DFT results

Compound, Theory, Remark, n(1550 nm)
amorphous Ge23In12S65, r2SCAN with HSE06's shift, a learned potential made the glass, 2.199
"amorphous Se-Sb-As-Ge (27 at.% Sb, 17 at.% As and 12 at.% Ge, balance Se)", r2SCAN with HSE06's shift, a learned potential made the glass, 3.473
"amorphous Te-Ge-Se (33 at.% Ge and 22 at.% Se, balance Te)", r2SCAN with HSE06's shift, a learned potential made the glass, 3.801
"amorphous Se-Si-Ag (25 at.% Si and 6 at.% Ag, balance Se)", r2SCAN with HSE06's shift, a learned potential made the glass, 2.492